At the r2SCAN level, the (201) surface of CaZnBi2 [P4/nmm] (remark: perhaps lowered by a distortion) shows an E_surf of 0.4 J/m2. At the r2SCAN level, Sc₅Ti₃N₈ [No. 166] shows a density of 4.74 g/cm3, a signed distance to the hull of all other phases (positive above) of 4 meV per atom, a cohesive energy E_c of 6.62 eV per atom and a DOS at E_F of 0.27 per eV per atom. At the r2SCAN level, Pb3GeO5 [P21] shows an enthalpy of formation of -1.5 eV per atom. According to PBEsol, harmonic, Sc₃SeS₂ [No. 71] has a lowest Γ-point optical phonon frequency (PBEsol, negative if imaginary) of 81 cm^-1, a PBEsol maximum zone-center phonon frequency without the nonanalytic term of 336 cm^-1, a lowest cell-doubling zone-boundary phonon frequency from PBEsol (imaginary frequencies given as negative) of 52 cm^-1, a GGA-PBEsol frequency of the leading phonon instability (negative, 0 if absent) of 0 cm^-1, an upper edge of the PBEsol phonon spectrum of 336 cm^-1 and an average phonon frequency (PBEsol) of 203 cm^-1. At the ensemble Monte Carlo (on r2SCAN's valleys corrected by HSE06) level, YAlSe₃ [No. 6] shows a μ_e along the field (Monte Carlo) of 86 cm²/(V s), a mean electron energy ⟨E⟩ (F = 100 kV/cm) of 0.067 eV, a transient electron drift velocity averaged over the initial 50 nm at 100 kV/cm of 0.723 10⁷ cm/s and an electron drift velocity at 100 kV/cm of 0.75 10⁷ cm/s. At the r2SCAN+rVV10 level, Li2ZnGeO4 [Pc] shows a lowest zone-centre optical mode frequency of 115 cm^-1 and a highest zone-centre phonon wavenumber with the longitudinal-optical (LO) correction of 818 cm^-1. According to an independent-particle absorption spectrum (r2SCAN, shifted to HSE06's gap), LaOSe [Cmce] has a theoretical energy of the absorption threshold above the fundamental gap of 0.98 eV, a refractive-index anisotropy at 589 nm of 0.672 and an index of refraction at 589 nm of 2.80. At the Boltzmann equation in r2SCAN, with Mg's mass set to 65.4 level, ordered Mg₀.₅Zn₀.₅O [No. 33] (temperature: 300, grain: 20, mass of: Mg, mass: 65.4) shows an average lattice thermal conductivity at 300 K (BTE, r2SCAN) with the atomic mass of one element changed of 42.08 W m⁻¹ K⁻¹, a lattice thermal conductivity along the most conductive direction at 300 K (BTE, r2SCAN, atomic mass of one element changed) of 44.95 W m⁻¹ K⁻¹, a κ_lat along the lowest-conductivity axis (T = 300 K, BTE, r²SCAN, mass of one atomic species changed) of 40.02 W m⁻¹ K⁻¹, a κ_L,max/κ_L,min at 300 K (r²SCAN, BTE, mass of one element modified) of 1.12, an isotopically pure average lattice thermal conductivity at 300 K (r2SCAN, BTE, one element's mass changed) of 47.56 W m⁻¹ K⁻¹ and a mean phonon Γ/ω at 300 K (r2SCAN BTE, atomic mass of one species altered) of 0.72 %. According to r2SCAN, BaPdGe₂ [No. 59] has a volume of 24 Å3/atom. At the r2SCAN level, ordered In₁.₅Ga₀.₅O₃ [No. 148] (treated as non-magnetic) shows an enthalpy of formation of -1.9 eV per atom. According to Boltzmann equation in the hybrid HSE06+D3, Ge3AsP2 [C2/m] (temperature: 300) (remark: relaxed again to an a axis 7% shorter than its try's) has a HSE06-BTE ⟨κ_l⟩ at 300 K of 18.36 W m⁻¹ K⁻¹, a LTC in the most thermally resistive direction at 300 K from the phonon Boltzmann equation at the HSE06 level of 4.94 W m⁻¹ K⁻¹, an anisotropy factor κ_lat(max)/κ_lat(min) at T = 300 K from the BTE with the HSE06 hybrid functional of 6.64, a HSE06-BTE average phonon linewidth normalized by frequency at 300 K of 0.33 % and a κ_C/(κ_P + κ_C) at 300 K (phonon BTE, HSE06) of 0.33 %. At the r2SCAN level, a (321)-oriented Nb₃P surface [No. 223] shows an E_surf of 2.0 J/m2. According to r2SCAN, from the Fermi surface, delta-AuSn has a mean plasma frequency of 7.35 eV. According to r2SCAN+U, MnGa(BO3)2 [P-1] has a magnetization M of 0.0 μB/atom. At the ensemble Monte Carlo (on r2SCAN's valleys corrected by HSE06) level, AgCu₂NbSe₄ [No. 111] shows an electron velocity roll-off from the peak field E_p to 2E_p of 13 %, a maximum of the electron velocity–field curve of 0.28 10⁷ cm/s, an E-field to attain 90% of max. electron velocity of 54 kV/cm, a μ_e along the field (Monte Carlo) of 71 cm²/(V s), a mean electron energy ⟨E⟩ (F = 100 kV/cm) of 0.129 eV and a transient electron drift velocity averaged over the initial 50 nm at 100 kV/cm of 0.31 10⁷ cm/s. At the HSE06 level, Ag₂ZnIn₂S₅ [No. 8] shows a magnetization M of 0.0 μB/atom.